Calculated properties

Task: estimate the r2SCAN+D3(BJ) result for neutral Sc$_{Ga}$ in AlGaScN$_3$ [P6$_3$mc] (cell size N$_{atoms}$ = 36).
Answer: calculated widest gap near the Fermi level 3.459 eV and calculated gap between filled and empty levels 3.459 eV

Q: What does TPSSh give for Ba$_{Sr}$ in Pb$_3$SrTe$_4$ [Cmmm] (site fraction 1/4)?
A: The calculated widest gap near the Fermi level is 1.508 eV and the calculated gap between filled and empty levels is 1.508 eV.

Task: estimate the HSEsol result for Cr substituting for Fe in PdFeCl4 [I-4] (1 in 4).
Answer: calculated widest gap near the Fermi level 0.965 eV, calculated gap between filled and empty levels 0.965 eV, net spin moment of the cell 14 μB and largest spin moment on one atom 3.915 μB

Q: What does HSE06 hybrid DFT give for Al$_4$Ga$_2$P$_3$Sb$_3$ [P$\bar{4}$m2]?
A: The calculated widest gap near the Fermi level is 1.094 eV and the calculated gap between filled and empty levels is 1.094 eV.

Task: estimate the PBEsol+U result for a neutral Ba vacancy in Ba2CuWO6 [I4/mmm] (30-atom cell) (remark: doubtful: the run may have ended in a false, metastable or unconverged electronic or spin state).
Answer: calculated widest gap near the Fermi level 2.043 eV and calculated gap between filled and empty levels 0.000 eV

Q: What does HSE06+D3(BJ) give for neutral S$_{i}$ in Mo$_5$S$_6$Se$_4$ [Cm] (cell size N$_{atoms}$ = 30)?
A: The calculated widest gap near the Fermi level is 1.288 eV and the calculated gap between filled and empty levels is 1.288 eV.

Task: estimate the HSE06 hybrid DFT result for Rb$_{Sr}$ (6-fold site) in Sr$_3$SiO$_5$ [P4/ncc] (site fraction 1/12).
Answer: calculated widest gap near the Fermi level 4.726 eV, calculated gap between filled and empty levels 0.160 eV and largest spin moment on one atom 0.479 μB

Q: What does HSEsol give for β-V$_2$Zn$_2$O$_7$ [C2/m]?
A: The calculated widest gap near the Fermi level is 3.400 eV and the calculated gap between filled and empty levels is 3.400 eV.

Q: What does optB86b-vdW give for Rb$_{Ba}$ in laurionite-type BaHOI (site fraction 1/8)?
A: The calculated widest gap near the Fermi level is 3.947 eV and the calculated gap between filled and empty levels is 0.000 eV.

Task: estimate the DFT (PBEsol) result for a two-dimensional (2D) nanosheet of TiGeTe$_4$.
Answer: calculated widest gap near the Fermi level 0.291 eV and calculated gap between filled and empty levels 0.291 eV

Task: estimate the GW (G0W0 from r2SCAN) result for a neutral Sr-on-I antisite in KSrBrI2 [Cmcm] (30-atom cell).
Answer: calculated widest gap near the Fermi level 3.102 eV and calculated gap between filled and empty levels 1.419 eV

Q: What does HISS give for Sn$_{Al}$ in Al$_2$CaB$_2$O$_7$ [R32] (site fraction 1/8) (remark: doubtful: the cell isn't fully relaxed)?
A: The calculated widest gap near the Fermi level is 2.820 eV, the calculated gap between filled and empty levels is 2.498 eV, the net spin moment of the cell is 1 μB and the largest spin moment on one atom is 0.193 μB.

Q: What does DFT (PBEsol) give for Br$_{P}$ in CdSiP$_2$ chalcopyrite (site fraction 1/16)?
A: The calculated widest gap near the Fermi level is 0.743 eV and the calculated gap between filled and empty levels is 0.337 eV.
When undoped CdSiP2 (chalcopyrite, I-42d) is measured, the band gap is 2.1 eV (77 K, pseudodirect).

Q: What does N12-SX give for neutral Va$_{Sn}$ in SnIn$_2$MgO$_6$ [R3] (cell size N$_{atoms}$ = 40)?
A: The calculated widest gap near the Fermi level is 1.454 eV, the calculated gap between filled and empty levels is 0.336 eV, the net spin moment of the cell is 4 μB and the largest spin moment on one atom is 0.679 μB.

Task: estimate the HSE06 hybrid DFT result for Pd$_{Be}$ in B3 BeS (site fraction 1/27).
Answer: calculated widest gap near the Fermi level 1.917 eV, net spin moment of the cell 2 μB and largest spin moment on one atom 0.946 μB
When undoped BeS (F-43m) is measured, the band gap is 5.5 eV.

Task: estimate the DD-PBE0 result for Al$_{Si}$ (6-fold site) in Sn$_2$GeSi$_3$N$_8$ [C2/m] (site fraction 1/6) (remark: doubtful: the moment doesn't fit the electron count, so bands are partly filled on this k-mesh).
Answer: calculated widest gap near the Fermi level 1.778 eV, calculated gap between filled and empty levels 0.000 eV, net spin moment of the cell 0.778 μB and largest spin moment on one atom 0.121 μB

Task: estimate the r2SCAN+rVV10 result for neutral Va$_{Hf}$ (next to 3 S and 3 Se) in a sheet of Hf$_2$S$_3$Se (cell size N$_{atoms}$ = 36) (remark: doubtful: the moment doesn't fit the electron count, so bands are partly filled on this k-mesh).
Answer: calculated widest gap near the Fermi level 1.085 eV and calculated gap between filled and empty levels 0.000 eV

Q: What does DFT (PBEsol) give for Ga$_4$BaO$_7$ [Pmn2$_1$]?
A: The calculated widest gap near the Fermi level is 2.786 eV and the calculated gap between filled and empty levels is 2.786 eV.

Q: What does vdW-DF give for Y substituting for Ca in CaCl2 [P42/mnm] (1 in 8)?
A: The calculated widest gap near the Fermi level is 4.730 eV and the calculated gap between filled and empty levels is 0.331 eV.
As measured, undoped CaCl2 (Pnnm) has a band gap of 10.5 eV (single crystal, XPS and quantum yield).

Q: What does HISS+SOC give for Pb$_{Ca}$ in cubic CaSiO$_3$ perovskite [Pm$\bar{3}$m] (12.5% Pb substitution)?
A: The calculated widest gap near the Fermi level is 6.596 eV and the calculated gap between filled and empty levels is 6.596 eV.

Q: What does DFT (PBEsol) give for Zn$_{Al}$ (site 3 of 4) in Al$_2$PAs [R3] (site fraction 1/16)?
A: The calculated widest gap near the Fermi level is 0.630 eV and the calculated gap between filled and empty levels is 0.000 eV.

Q: What does HSEsol give for I substituting for Cl in KAgOsCl6 [P312] (1 in 18)?
A: The calculated widest gap near the Fermi level is 1.425 eV, the calculated gap between filled and empty levels is 1.343 eV, the net spin moment of the cell is 6 μB and the largest spin moment on one atom is 1.575 μB.

Q: What does DD-PBE0 give for chalcopyrite AlCuS$_2$?
A: The calculated widest gap near the Fermi level is 3.176 eV and the calculated gap between filled and empty levels is 3.176 eV.
Measurements on AlCuS2 (I-42d) find a band gap of 3.49 eV (chalcopyrite).

Task: estimate the HSE06 hybrid DFT result for Zn substituting for Al in LiAlO2 [I41/amd] (1 in 10).
Answer: calculated widest gap near the Fermi level 6.528 eV, net spin moment of the cell 1 μB and largest spin moment on one atom 0.229 μB